We ran DFT (r2SCAN) on rhombohedral Ti2V3Mn (space group R-3m) and found that its volume is 14.2 Å³/atom. We ran DFT (r2SCAN) on tetragonal Ca2Co4Ge3P (space group P4mm) and found that its formation energy per atom is -0.52 eV/atom. We ran DFT (r2SCAN) on orthorhombic Sr6Au2In (space group Immm) and found that its worst-axis resistivity scaling figure of merit ρ_0 × λ is 64.0 ×10⁻¹⁶ Ω m². When Hf2Zn2Sn (space group Cmmm) is calculated with DFT (r2SCAN), the ⟨q_Bader⟩(Hf) is 1.13 e, the ⟨q_Bader⟩(Zn) is -0.70 e and the ⟨q_Bader⟩(Sn) is -0.85 e. When tetragonal RhPt5Zn4 (space group P4/mmm) is calculated with DFT (r2SCAN), the real permittivity ε′ at 633 nm is -6.1 and the imaginary dielectric function ε_2(633 nm) is 19. We ran DFT (r2SCAN) on monoclinic La4Pt2In5 (space group P2/m) and found that its worst-axis resistivity scaling figure of merit ρ_0 × λ is 28.8 ×10⁻¹⁶ Ω m². When monoclinic Ti6CO2N3 (space group C2/m) is calculated with DFT (r2SCAN), the mean Ti Bader volume is 8.0 Å^3, the mean C Bader volume is 12.5 Å^3, the mean O Bader volume is 11.1 Å^3 and the mean N Bader volume is 11.2 Å^3. When M-type hexaferrite BaFe12O19 is calculated with r2SCAN+U, the formation energy per atom is -1.81 eV/atom. We ran DFT (r2SCAN) on tetragonal La4ScZn (space group P4/mmm) and found that its ⟨q_Bader⟩(La) is 0.37 e, its ⟨q_Bader⟩(Sc) is -0.21 e and its ⟨q_Bader⟩(Zn) is -1.25 e. When triclinic C8H7BaNO5 (space group P-1) is calculated with r2SCAN+rVV10, the band gap pressure coefficient is -90.8 meV/GPa, the theoretical ∂E_g/∂(ln V) is 2.22 eV, the theoretical rate of change of the minimum vertical gap with the natural logarithm of volume is 1.42 eV and the bulk modulus under hydrostatic loading is 24.4 GPa. We ran DFT (r2SCAN) on hexagonal LaGaAl (space group P-6m2) and found that its mean La Bader volume is 24.7 Å^3, its mean Ga Bader volume is 31.9 Å^3 and its mean Al Bader volume is 17.5 Å^3. We ran DFT (r2SCAN) on rhombohedral In2Mo15Se19 (space group R-3c) and found that its absorption cross section per unit volume of a small sphere in water from 400 to 700 nm is 7.6 μm²/μm³ and its absorption cross section per unit volume of a small sphere in water from 700 to 1350 nm is 2.9 μm²/μm³. When tetragonal Cs2KCd2Cl7 (space group I4/mmm) is calculated with DFT (r2SCAN), the r2SCAN band gap without spin-orbit coupling is 3.20 eV. When AgIn5Sn (space group C2/c) is calculated with DFT (r2SCAN), the worst-axis resistivity scaling figure of merit ρ_0 × λ is 15.2 ×10⁻¹⁶ Ω m². We ran r2SCAN+rVV10 on monoclinic KTlPu2Cl8 (space group P2/m) and found that its DOS effective mass m_d* of the conduction band is 7.7 m_0, its N_C (300 K) is 5.3e+20 cm^-3, its energy separation to the next conduction band of the same spin is 0.00 eV, its separation between the spin-up and spin-down conduction band minima is 1.63 eV, its valence-band hole effective mass is 8.7 m_0 and its hole DOS mass m_dh is 5.2 m_0. We ran DFT (r2SCAN) on tetragonal Ti2NiRh2CuAl2 (space group P-4m2) and found that its density of states at the Fermi level is 0.41 per eV per atom.